Computed values

LaNiAs2 (space group P4/nmm) (+1% biaxial strain in the (001) plane) was studied in r²SCAN, where its out-of-plane strain normal to (001) equals -1.327 %.
Within GGA-PBEsol, Fe3Al (space group I4/mmm) (-2% biaxial strain parallel to (001)) is found to have an out-of-plane strain normal to (001) of 4.295 %.
Within r²SCAN, AuAg8 (space group I4/mmm) (+1% biaxial strain parallel to (001)) is found to have an out-of-plane strain normal to (001) of -1.418 %.
Within r2SCAN+D3(BJ), Ca3Fe2O5Br2 (space group I4/mmm) (-4.5% biaxial strain in the (001) plane) is found to have an out-of-plane strain normal to (001) of 4.914 %.
tetragonal zircon BiVO4 (-2.4% biaxial strain parallel to (001)) was studied in r²SCAN, where its out-of-plane strain normal to (001) equals 1.698 %.
L10 PtFe (space group P4/mmm) (-0.8% biaxial strain in the (001) plane) was studied in GGA-PBEsol (remark: not the ground state), where its out-of-plane strain normal to (001) equals 0.789 %.
MnFe2Pt2Pd5 (space group P4mm) (-2.4% biaxial strain parallel to (001)) was studied in GGA-PBEsol, where its out-of-plane strain normal to (001) equals 2.959 %.
Y3ZnGa2 (space group I4/mmm) (-3% biaxial strain parallel to (001)) was studied in r²SCAN, where its out-of-plane strain normal to (001) equals 3.918 %.
WAl8 (space group I4/mmm) (-1% biaxial strain parallel to (001)) was studied in r²SCAN, where its out-of-plane strain normal to (001) equals 0.816 %.
Ti2NbCu6Al3 (space group P4/mmm) (-0.5% biaxial strain parallel to (001)) was studied in GGA-PBEsol, where its out-of-plane strain normal to (001) equals 0.643 %.
V3Ta5 (space group P4/mmm) (-1% biaxial strain parallel to (001)) was studied in r²SCAN, where its out-of-plane strain normal to (001) equals 1.126 %.
Tl2VSCl5 (space group I4mm) (+3% biaxial strain in the (001) plane) was studied in HSE, where its out-of-plane strain normal to (001) equals -3.629 %.
Within r²SCAN, ScCr2Ge2 (space group I4/mmm) (-0.5% biaxial strain parallel to (001)) is found to have an out-of-plane strain normal to (001) of 0.325 %.
Ge9Sn (space group I-4) (-0.8% biaxial strain in the (001) plane) was studied in r²SCAN, where its out-of-plane strain normal to (001) equals 0.559 %.
Pt4Ni5 (space group I4/mmm) (+0.8% biaxial strain parallel to (001)) was studied in GGA-PBEsol, where its out-of-plane strain normal to (001) equals -0.973 %.
Fe7Al (space group I4/mmm) (+3.6% biaxial strain parallel to (001)) was studied in GGA-PBEsol, where its out-of-plane strain normal to (001) equals -3.656 %.